Relaxed structures from a DFT study of a free-standing (100) film of 8 cation layers cut from tetragonal (P42/nmc) Hf0.5Zr0.5O2; indexed on a 3.6 × 3.6 × 5.2 Å cell, Hf and Zr in alternate planes, with 3 × (O replaced by NH) on each face per 37 Å² cell

They can include metastable forms, forms that only their symmetry keeps from distorting, and reference structures, such as a clean host or a free molecule. Many lattices were held, and may come from another functional. Learned potentials proposed many of the starting structures, and made any amorphous part.

A film (6 H, 8 Hf, 6 N, 26 O and 8 Zr atoms), relaxed in r2SCAN+rVV10:
54
Lattice="5.1805 0 0 0 7.1601 0 0 0 31.1" pbc="T T F"
H 2.183 1.363 6.981
H 0.817 1.373 7.869
N 1.836 1.367 7.941
H 4.757 5.094 7.923
N 3.98 5.1 8.582
O 1.537 5.22 9.062
O 4.012 1.502 9.178
Zr 2.766 3.308 9.183
Hf 2.781 6.857 9.174
O 1.058 3.019 10.188
Zr 0.1 5.007 10.504
O 1.394 0.165 10.69
O 3.948 6.685 10.871
Hf 4.972 1.607 10.98
N 3.783 3.511 11.008
O 1.419 5.004 12.082
Zr 2.39 6.934 12.536
O 3.771 1.411 12.693
O 1.192 1.963 12.695
Hf 2.662 3.513 12.811
O 3.626 5.419 13.261
O 0.991 6.858 13.99
Zr 0.047 1.694 14.42
O 3.801 3.26 14.577
O 1.192 3.844 14.601
Hf 4.947 5.39 14.799
O 3.971 0.179 15.165
O 1.419 1.59 15.908
Zr 2.366 3.576 16.309
O 3.783 5.139 16.507
O 1.211 5.727 16.53
Hf 2.645 0.117 16.685
O 3.616 2.071 17.1
O 1.005 3.51 17.828
Zr 0.065 5.452 18.301
O 1.186 0.432 18.404
O 3.786 7.024 18.399
Hf 4.972 2.035 18.586
O 3.985 3.915 19.031
Zr 2.395 0.202 20.117
N 1.212 5.439 20.094
O 1.396 2.313 20.253
O 4.038 1.626 20.433
Hf 2.708 3.991 20.627
O 3.683 5.921 20.878
O 1.44 0.264 21.941
Hf 0.198 5.647 21.913
Zr 0.223 2.108 21.954
O 4.164 3.764 22.052
N 1.434 3.922 22.526
H 3.425 0.291 23.23
N 4.444 0.311 23.159
H 2.186 3.919 23.213
H 4.791 0.328 24.119

A film (6 H, 8 Hf, 6 N, 26 O and 8 Zr atoms), relaxed in r2SCAN+rVV10:
54
Lattice="5.1805 0 0 0 7.1601 0 0 0 30.8" pbc="T T F"
H 3.157 1.561 7.023
H 4.529 1.599 7.901
H 0.578 5.215 7.905
N 3.511 1.59 7.981
N 1.307 5.215 8.616
O 3.759 5.293 8.969
O 1.308 1.7 9.204
Zr 2.543 3.469 9.166
Hf 2.591 7.021 9.221
O 4.153 3.191 10.386
Zr 5.142 5.282 10.462
N 4.001 0.11 10.716
O 1.393 6.804 10.86
Hf 0.254 1.637 10.969
O 1.565 3.781 10.953
O 1.759 1.653 12.365
O 4.334 4.983 12.375
Zr 2.907 7.12 12.566
Hf 2.791 3.527 12.714
O 4.27 1.977 12.777
O 1.869 5.41 13.054
O 4.222 6.957 14.159
O 1.414 3.307 14.274
Hf 0.254 5.324 14.272
Zr 0.041 1.695 14.627
O 1.498 0.218 14.664
O 3.974 3.794 14.656
O 3.799 1.59 16.141
O 1.097 5.167 16.132
Zr 2.553 3.689 16.171
Hf 2.339 0.058 16.524
O 1.178 2.076 16.523
O 3.551 5.586 16.641
O 0.725 7.133 17.742
O 3.503 3.406 18.022
Hf 4.982 1.856 18.083
Zr 4.865 5.425 18.234
O 3.44 0.402 18.423
O 0.833 3.732 18.431
O 1.023 1.603 19.845
Hf 2.336 3.746 19.829
O 1.196 5.74 19.938
N 3.769 5.274 20.083
Zr 2.628 0.102 20.336
O 3.614 2.193 20.416
Zr 0.046 1.915 21.633
O 1.281 3.684 21.593
Hf 5.179 5.524 21.578
O 4.011 0.09 21.83
N 1.283 0.169 22.181
N 4.261 3.795 22.819
H 2.011 0.17 22.892
H 3.243 3.786 22.901
H 4.616 3.825 23.777
